Ba1 Co1 Fe1 P2 in I-4m2 by DFT (PBEsol) => formation energy -0.95 eV/atom
Zn2SnSiSbP3 in P1 by DFT (r2SCAN) => formation energy -0.22 eV/atom
Pt1 Se8 Zr3 in P-3m1 by r²SCAN+D3(BJ) => formation energy -1.29 eV/atom
Bi1 F1 O2 Pb1 in P21/m by PBEsol+D3 (remark: doubtful: it includes the strain energy of another functional's geometry) => formation energy -1.57 eV/atom
Al1 C4 Hf1 Ti2 in Pmmm by DFT (PBEsol) => formation energy -0.48 eV/atom
ordered Zr0.5Ti0.5NiGe2 in P4mm by r²SCAN+rVV10 => formation energy -0.54 eV/atom
Bi1 Br4 S4 Sb3 in P1 by rVV10 => formation energy -0.67 eV/atom
YZrAs in P4/nmm by SCAN => formation energy -1.12 eV/atom
Re1 S3 Se1 W1 in P3m1 by r²SCAN+rVV10 (remark: doubtful: it includes the strain energy of another functional's geometry) => formation energy -0.61 eV/atom
ordered Mg0.25Cd0.25Zn0.5S in Cm by optB86b-vdW (remark: doubtful: it includes the strain energy of another functional's geometry) => formation energy -1.01 eV/atom
Cd4SnSe5 in Imm2 by BEEF-vdW => formation energy -0.53 eV/atom
Al2 In4 P1 Sb5 in P3m1 by DFT (PBEsol) => formation energy -0.06 eV/atom